DFT results

r2SCAN run on WZnO4 (space group #13), -1.2% uniaxial strain along [001] finished: longest W bond length in the first coordination shell = 2.144 Å, mean lateral strain ε_lat = 0.444 %
r2SCAN run on MnP-type WP (space group #62), +3% biaxial strain in the (001) plane finished: longest W bond length in the first coordination shell = 2.558 Å, strain perpendicular to the (001) plane = -2.246 %
r2SCAN+rVV10 run on WTiMo2Te8 (space group Pmm2), at 1.5 GPa finished: longest W bond length in the first coordination shell = 2.721 Å, volume change = -3.966 %
HSE06 run on wolframite WNiO4, +2% biaxial strain in the (001) plane (remark: not the ground state) finished: longest W bond length in the first coordination shell = 2.139 Å, strain perpendicular to the (001) plane = -1.389 %
r2SCAN run on Co2WTa3 (space group #42), +1.5% biaxial strain in the (001) plane finished: longest W bond length in the first coordination shell = 3.266 Å, strain perpendicular to the (001) plane = -1.514 %